Simulation summary

DFT (PBE) gives Ti2MoWCN [Imm2] a DOS within ~0.2 eV of E_F of 0.809 states/eV per atom.

DFT (PBE) gives LiBiO3 [R-3c] a unit-cell edge length a of 5.456 Å, a cell parameter along the c axis of 14.46 Å, a calculated density of 7.052 g/cm3 and a nearest-neighbor distance averaged over all atoms of 1.969 Å.

DFT (PBEsol) gives PbMgSeTe [R3m] a unit-cell edge length a of 4.214 Å, a cell parameter along the c axis of 21.00 Å, a calculated density of 6.756 g/cm3 and a nearest-neighbor distance averaged over all atoms of 2.909 Å.

PBE+D3(BJ) predicts that BiSbSeTe2 [R3m] (+1.2% biaxial strain in the (0001) plane) has a unit-cell edge length a of 4.295 Å, a cell parameter along the c axis of 29.11 Å, a calculated density of 7.122 g/cm3, a nearest-neighbor distance averaged over all atoms of 3.029 Å, a distance from antimony to the closest atom in its first coordination shell of 3.005 Å and a distance from antimony to the furthest atom in its first coordination sphere of 3.022 Å.

DFT (PBEsol) gives ScGaAl2O6 [R3] a conduction-band effective mass of 0.45 m_0.

DFT (PBEsol) predicts that ordered ZnS0.5Se0.5 [P3m1] (+3% equibiaxial strain in (0001)) has a theoretical E_g^dir of 1.403 eV.

SevenNet-0 (machine-learned potential) gives Mn3RhN [Pm-3m] (+1.2% equibiaxial strain in (001)) a mean atomic volume of 12.0 Å3/atom.

DFT (PBE) predicts that Ni3AlBi [P-6m2] has a theoretical E_gap of 0.00 eV.